r2SCAN+D4 gives antimony oxysulfide (P21/c) a calculated min. direct gap of 1.37 eV.
r2SCAN+rVV10 gives Cu2KS2 (I4/mmm) (wavelength: 1494, thickness: 10) an a* (redness/greenness) of -23, a CIELAB b* of 23, a C* of 33, a solar absorptance of a flat surface of 69 %, a light transmittance τv of a layer of thickness 10 nm under daylight illumination of 71 % and a photon-energy span of the hyperbolic band of 0.21 eV.